Calculated properties

Q: What does PBEsol on r2SCAN+rVV10 geometries give for a polar o-phase (Pca21) HfO2 (101) film with 8 layers of metal ions and vacuum on both sides (polarization along c, NH substituted for O on both surfaces, 1 per surface per 36 Å² cell) (remark: not checked against measurements; includes the effect of the field from its faces' net charge; it may have no barrier to the lower form; only metastable)?
A: The surface excess energy per unit area, averaged over the top and bottom surfaces and referenced to the crystal and free NH3 and H2O at 0 K is 2.329 J m-2, the energy with respect to the bulk monoclinic (P21/c) phase and isolated NH3 and H2O molecules at 0 K is 721.3 meV per cation and the ΔE_rxn of the bare slab with NH3, evolving H2O, per O exchanged for NH (negative if exothermic) is 0.816 eV.

Task: estimate the LDA on r2SCAN+rVV10 geometries result for a polar o-phase (Pca21) Hf0.5Zr0.5O2 (101) film with 8 layers of metal ions and vacuum on both sides (polarization along the c axis, alternating Hf/Zr layers, coverage of 2 H2O per 37 Å² on each surface) (remark: not checked against measurements; includes the effect of the field from its faces' net charge; it may have no barrier to the lower form; only metastable).
Answer: surface excess energy per unit area relative to the parent crystal and gaseous H2O at 0 K, averaged over both sides 0.352 J m-2 and energy with respect to the bulk monoclinic (P21/c) phase and isolated H2O at 0 K 144.4 meV per cation